{"compound": "a-InGaZnO4 (low density, 5.53 g/cc)", "system": "O atom (bonded to 2 In and 1 Ga; 2.84 Å from the defect) at interstitial H (charge -1; as H on metal; nearest metals In at 1.9 Å, In at 2.0 Å, In at 3.6 Å, In at 3.7 Å and In at 3.7 Å)", "method": "HSE06 on r2SCAN geometries", "remark": "such values missed their lab check; a learned potential made the glass; usually not the lowest form at this charge", "quadrupole coupling C_Q of ¹⁷O [MHz]": 5.17}